When AgCo2Cu (I4/mmm) is calculated with optB86b-vdW+SOC, the magnetic moment is 0.86 μ_B/atom. We ran hybrid DFT (HSE06) on Au3La3Ni3SbSn5 (P1) (short dopant–dopant distance) (remark: doubtful: it includes the strain energy of another functional's geometry) and found that its pair association energy (negative favors association) is 0.039 eV. When neutral interstitial S in barium disilicide (P6/mmm) (Ba-rich environment, 36 atoms per supercell) is calculated with r²SCAN+SOC (remark: doubtful: it includes the strain energy of another functional's geometry), the E_f is 0.58 eV. We ran DFT-PBEsol on a (001) slab of Ir2Rh (≈11 Å thick, Rh → Au substitution at the outermost Rh sites) and found that its electronic density of states near the Fermi level (within about 0.2 eV) is 1.232 states/eV per atom. We ran DFT-PBEsol on Cu2Ga7Y3 (R-3m) and found that its electronic density of states near the Fermi level (within about 0.4 eV) is 0.341 states/eV per atom. When a neutral As interstitial in Al2AsIn2Sb3 (P1) (32-atom supercell) is calculated with DFT (r2SCAN), the computed gap between the highest occupied and lowest unoccupied levels is 0.326 eV. When a 2D sheet of AtNTh (P4/nmm) (1L) is calculated with HSE06+D3(BJ), the E_vac − E_VBM is 6.19 eV. In the lab, BiOBr (P4/nmm) shows a smallest direct gap of 3.0 eV (293 K, optical absorption). We ran HSE06+D3 on tetragonal bismuth oxybromide and found that its computed minimum vertical band gap is 3.513 eV.